DFT results

Q: What does DFT-HSE06 give for Sn$_{2}$Ga$_{2}$Ca$_{3}$SiO$_{12}$ in I4$_{1}$/acd, tetragonal?
A: The formation energy is -2.48 eV per atom.

Q: What does AMSET without the carriers' screening of phonons (r2SCAN's bands fitted to HSE06's, with spin-orbit coupling) give for β-SnNa?
A: The Seebeck coefficient with 10¹⁹ holes per cm³ at 600 K by AMSET is 355 μV/K, the rate at which polar phonons scatter holes in the pure crystal at 600 K is 43.6 per ps, the share of polar phonons in the pure crystal's scattering of holes at 600 K is 88 % and the conductivity with 10¹⁹ holes per cm³ at 600 K by AMSET is 145 S/cm.

Task: estimate the r2SCAN with the gap of HSE06, with independent particles result for VY$_{3}$O$_{6}$ in R$\bar{3}$, rhombohedral.
Answer: film's extinction coefficient k at 193 nm 0.20 and film's refractive index n at 193 nm 2.22

Q: What does r2SCAN+rVV10 give for Sr$_{3}$BaO$_{4}$ in Pm$\bar{3}$m, cubic?
A: The electrons' distance to the next band at their edge is 0.00 eV, the holes' least distance to the next band, among the states near their edge is 0.00 eV, the hole mass in the lightest direction is 0.92 mₑ, the hole mass in the heaviest direction is 0.92 mₑ, the distance from the holes' edge to the other spin's is 0.00 eV and the holes' distance to the next band at their edge is 0.00 eV.

Task: estimate the DFT-r2SCAN result for FeCaSi$_{2}$O$_{6}$ hedenbergite.
Answer: density 3.67 g/cm³, energy above competing phases 29 meV/atom and cohesive energy 6.12 eV/atom
Measurements on FeCaSi2O6 (C2/c) find a density of 3.53 g/cm³ (hedenbergite).

Q: What does r2SCAN+rVV10 give for PtIr$_{7}$ in Fm$\bar{3}$m, cubic?
A: The formation energy is 0.05 eV per atom.

Task: estimate the DFT-r2SCAN result for Ga$_{3}$ZnPu$_{2}$ in P6$_{3}$/mmc, hexagonal.
Answer: ratio of the second-greatest to the greatest of the three principal plasma energies 1, share of sunlight that a flat surface absorbs 39 %, transmittance of daylight through a film 10 nm thick 21 %, plasmonic quality −ε1/ε2 at 633 nm 0.09, reflectance at 633 nm 58 % and contrast of the reflectance between polarisations at 633 nm 0 points

Task: estimate the DFT-r2SCAN result for Al$_{2}$Mo$_{3}$Si$_{4}$ in C222, orthorhombic.
Answer: phonon-limited resistivity at 300 K 59.5 μΩ cm